Calculated properties

crystal	space group	case	method	remark	only stable charge [e]
GeSi3	P-4m2	Mo on Ge's site, an ordered alloy	DD-RSH-CAM	this method missed its lab check	0.00
alpha-germanium telluride	-	point defect Pd_i	HSE06	a lower state may be missing; a further charge may be stable; this method missed its lab check	0.00
zinc-blende GaAs	F-43m	P on As's site	HSE06	-	0.00